First-principles data

## rhombohedral Y3Co7Cu2 in R-3m, rhombohedral
r²SCAN+rVV10 results
N(E) within ~0.4 eV of EF: 0.625 states/eV per atom
spin polarization P close to the Fermi level: -38.21 %
highest spin magnetic moment among all atomic sites: 1.639 μB

## MoSi3C4 in Pmm2, Pmm2 order
vdW-DF results
N(E) within ~0.4 eV of EF: 0.305 states/eV per atom